Calculated properties

Q: What does r2SCAN give for K3NaTe2O8 in P-3m1, No. 164?
A: The calculated electronic band gap is 3.30 eV.

Task: estimate the r2SCAN result for V3AlC in Cmcm, No. 63.
Answer: calculated electronic band gap 0.00 eV

Q: What does r2SCAN give for Ni2InGa5 in Immm, No. 71?
A: The calculated electronic band gap is 0.00 eV.

Task: estimate the r²SCAN+rVV10 result for CH3ClN4O4 in P21/c.
Answer: calculated electronic band gap 4.74 eV

Q: What does r2SCAN give for BaCuGaGe2 in I-4m2, No. 119?
A: The calculated electronic band gap is 0.00 eV.

Q: What does HSE06 give for Sr4CuTi3O12 in Im-3m?
A: The calculated electronic band gap is 0.00 eV.

Task: estimate the HSE06 result for SnS2 in R-3m, No. 166.
Answer: calculated electronic band gap 2.31 eV
In experiments on SnS2 (P-3m1), the band gap is 2.1 eV (n-type).

Q: What does HSE06 give for CsRbTl2Te2 in P-3m1?
A: The calculated electronic band gap is 1.78 eV.

Q: What does HSE06 give for MgMnP4O12 in C2/c, No. 15?
A: The calculated electronic band gap is 5.82 eV.

Q: What does HSE06 give for Sr2CdPuO6 in P21/c, No. 14?
A: The calculated electronic band gap is 2.66 eV.

Task: estimate the r²SCAN+rVV10 result for K3Ce3MgS8 in R-3m, No. 166.
Answer: calculated electronic band gap 0.00 eV

Q: What does HSE06 give for EuSn2I6 in R-3m?
A: The calculated electronic band gap is 2.11 eV.